Compound  System  Method  Remark  Ti-N distance in the transition state (breaking bond) [Å]  Magnitude of the transition state's imaginary frequency (rigid slab) [cm-1]  Zero-point correction to the forward barrier [eV]
reaction Ti(N(CH3)2)2Cl2* → Ti(N(CH3)2)Cl2* + N(CH3)2* on Al-terminated Al3Ti(110) precovered with 2.9 CH3CH(CH2)CH3 per nm²  1.4 nm² of surface per periodic cell  rev-vdW-DF2  the layer rearranges into a higher form than its reference, and a lower one may exist; the search may have missed a lower arrangement of the layer  3.27  120  -0.05